Formula & Symmetry & System & Theory & Remark & Result \\
\hline
amorphous Al3O3N & - & reaction Al-O + H2O → Al-OH + H-O of one molecule with one Al-O bond, at one 1.85 Å bond picked for a low transition state, with the attacked Al bonded to 4 O and 1 N, and the leaving O to 3 Al at angles of 132° and 139° to the bond & r²SCAN+rVV10 & barely checked against measurements; a learned potential made the glass; other bonds change too; probably about 0.2 eV too low, to judge by coupled cluster on molecules; the search is unsure in glasses with a metal; includes the molecule's move from another atom, where it may react more easily; a higher saddle may lie on the way & activation barrier ΔE‡ referenced to the molecule's most stable precursor state at the bond 0.19 eV \\
gas-phase electron-impact dissociative ionization SbOCl2 + e⁻ → O⁺ + SbCl2 + 2e⁻ & - & - & ωB97M-V//ωB97X-D3(BJ) & not checked against measurements & thermochemical threshold at 0 K 16.72 eV \\
amorphous InGaZnO4 of low density (5.24 g/cm³) & - & O atom (bonded to 1 Ga and 2 Zn; 3.01 Å from the defect) at an O vacancy holding one H (charge -1; as H on metal; the missing O was bonded to 2 Ga and 1 Zn; nearest metals Ga at 1.8 Å, Ga at 1.9 Å, Zn at 2.4 Å, Zn at 3.1 Å and Zn at 3.3 Å) & r2SCAN meta-GGA & such values missed their lab check; a learned potential made the glass; metals trap two of the electrons, and in HSE06 such forms are almost never as stable as charge +1 & electric quadrupole coupling constant C_Q of the O-17 nucleus 2.75 MHz; EFG tensor asymmetry 0.65 \\
CHCHCCHCHC adsorbed on the Ni (111) facet & - & - & rev-vdW-DF2 & this method missed its lab check & formation energy referenced to gas-phase CH4 and H2 6.58 eV \\
pristine InP (110) facet & - & Cl atom (in ClMoO2; bonded to Mo) of the adsorbed product of the step MoO2Cl2 → MoO2Cl* + Cl*, adsorption density 0.68 nm⁻² & r²SCAN ΔSCF on r²SCAN+rVV10 geometries & its lab check passed, but had no case like this; the product may have lower forms; less sure, as electrons probably drifted into a level that the hole pulls down & binding energy Eb of the chlorine 2p3/2 level with respect to the vacuum level of the surface without adsorbates (calibrated to one measured line) 204.34 eV \\
Si2ON2 & Cmc21 & antimony replacing silicon & r²SCAN with HSE06 band edges & a charge may not be stable; an unsure finite-size correction; the carriers may be the host's own; the host's gap may be too narrow; this method missed its lab check & (-3/-4) transition level above the valence band 6.39 eV; (-3/-4) transition level below the conduction band 0.23 eV \\
Al3Ti & I4/mmm & (213) surface, outer planes as cut: Al/Al/Al/Ti at depths of 0.0/0.4/0.7/1.1 Å, axes: 3.8 × 3.8 × 8.6 Å & RPBE//rev-vdW-DF2 & not checked against measurements & surface energy per unit area (at mid-range chemical potentials) 1.51 J/m2 \\
thermal ALD of Mo on Mo(110) from Mo(CH2CHCH2)Cp(CO)2, then O3 & - & doses: 10 Pa for 2 s then 100 Pa for 10 s, with 5 s purges & a mean-field microkinetic model on RPBE//rev-vdW-DF2 (worse than guessing on published processes) & this model missed its lab check; the precursor already loosens a ligand as it lands; the model has no sink for the precursor's carbon, so any that stays limits growth; saturation is unsure, as dense layers rebuild the surface; no growth of Mo, with solid Mo4O11 favoured; that may be false, as this functional puts deposition too far uphill & net growth per cycle (GPC) of Mo at 100 °C 0.00 atoms/nm²; net growth per cycle (GPC) of Mo at 200 °C 0.00 atoms/nm² \\